When BaHgSe2 in Cmc21 is calculated with r2SCAN+rVV10, the modulus of rigidity is 16 GPa and the elastic modulus is 42 GPa.
When a (0001)-oriented rhombohedral La3O3(OH)Se surface in R-3m, #166 is calculated with band alignment in G0W0 (on r2SCAN's bands), the G0W0 ionization potential of the most stable surface is 3.92 eV and the E_vac − E_CBM (G_0W_0) is -0.39 eV.